Simulation summary

We ran ωB97M-V//ωB97X-D3(BJ) on gaseous GaMe(NC4H8) (name: methyl(pyrrolidino)gallium) (remark: not checked against measurements) and found that its adiabatic electron affinity Eea is 1.32 eV.

We ran ωB97M-V//ωB97X-D3(BJ) on gaseous CF2ClBr (name: bromochlorodifluoromethane) (remark: not checked against measurements) and found that its adiabatic electron affinity Eea is 1.02 eV and its anion VDE is 3.01 eV.

We ran PBE0-D3(BJ)//ωB97X-D3(BJ) on gaseous MeCp (name: methylcyclopentadienyl radical) (remark: this method's mean absolute error is over its lab check's limit) and found that its adiabatic electron affinity Eea is 1.55 eV.

We ran B2GP-PLYP-D3(BJ)//ωB97X-D3(BJ) on gaseous RhFCl2 (name: dichlorofluororhodium) (remark: not checked against measurements; a ground state's spin is unsure; an electronic state is unsure) and found that its adiabatic electron affinity Eea is 3.82 eV and its anion VDE is 4.66 eV.

We ran PBE0-D3(BJ)//ωB97X-D3(BJ) on gaseous SeF2 (name: selenium difluoride) (remark: this method's mean absolute error is over its lab check's limit) and found that its adiabatic electron affinity Eea is 2.16 eV.

We ran r²SCAN-D4//ωB97X-D3(BJ) on gaseous ZrEtCl2 (name: dichloro(ethyl)zirconium) (remark: not checked against measurements; a ground state's spin is unsure) and found that its adiabatic electron affinity EA_ad (anion undergoes rearrangement) is 0.90 eV and its vertical detachment energy of the rearranged negative ion is 1.06 eV.

We ran PBE0-D3(BJ)//ωB97X-D3(BJ) on gaseous BO2 (name: boron dioxide) (remark: this method's mean absolute error is over its lab check's limit) and found that its adiabatic electron affinity Eea is 4.17 eV.

When gaseous SnCl2(SMe) (name: dichloro(methanethiolato)tin) is calculated with ωB97M-V//ωB97X-D3(BJ) (remark: not checked against measurements), the adiabatic electron affinity Eea is 3.63 eV.

We ran CCSD(T)//ωB97X-D3(BJ) on gaseous CF3OCF3 (name: bis(trifluoromethyl) ether) (remark: not checked against measurements) and found that its electron affinity (adiabatic, anion in loosely held pieces) is 0.18 eV and its vertical electron detachment energy of the weakly bound anionic fragment complex is 5.27 eV.

When gaseous NbFCl (name: chlorofluoroniobium) is calculated with B2GP-PLYP-D3(BJ)//ωB97X-D3(BJ) (remark: not checked against measurements; a ground state's spin is unsure), the adiabatic electron affinity Eea is 1.14 eV and the anion VDE is 1.17 eV.

We ran ωB97M-V//ωB97X-D3(BJ) on gaseous OSFO2 (remark: not checked against measurements) and found that its adiabatic electron affinity Eea is 5.22 eV.

When gaseous Re(OH)4 (name: tetrahydroxorhenium) is calculated with r²SCAN-D4//ωB97X-D3(BJ) (remark: not checked against measurements; a ground state's spin is unsure), the adiabatic electron affinity Eea is 1.44 eV and the anion VDE is 1.85 eV.

When gaseous SiH(nBu) (name: butylhydridosilicon) is calculated with ωB97M-V//ωB97X-D3(BJ) (remark: not checked against measurements), the adiabatic electron affinity Eea is 0.64 eV.

We ran ωB97M-V//ωB97X-D3(BJ) on gaseous SiMeEt (name: ethyl(methyl)silicon) and found that its adiabatic electron affinity Eea is 0.38 eV.

We ran ωB97M-V//ωB97X-D3(BJ) on gaseous Ti(MeCp)Br2 (name: dibromo(methylcyclopentadienyl)titanium) (remark: not checked against measurements) and found that its adiabatic electron affinity Eea is 1.72 eV.

When gaseous FSO3H (name: fluorosulfonic acid) is calculated with r²SCAN-D4//ωB97X-D3(BJ) (remark: not checked against measurements), the electron affinity (adiabatic, anion in loosely held pieces) is 2.26 eV and the vertical electron detachment energy of the weakly bound anionic fragment complex is 4.29 eV.